DFT results

low-density amorphous InGaZnO4 (5.53 g/cm³), In atom (bonded to 6 O; 3.70 Å from the defect) at interstitial H (charge -1; as H on metal; nearest metals In at 1.8 Å, In at 2.1 Å, Zn at 2.9 Å, In at 3.4 Å and In at 3.5 Å)
functional: r2SCAN meta-GGA
remark: such values missed their lab check, which had only other elements; a learned potential made the glass; usually not the lowest form at this charge
C_Q (e²qQ/h) of ¹¹⁵In: -192 MHz
asymmetry parameter η of the electric field gradient tensor: 0.27